Ni₂Te₃O₈ (space group C2/c) / r2SCAN+U / shear elastic modulus: 38 GPa / Young's modulus: 94 GPa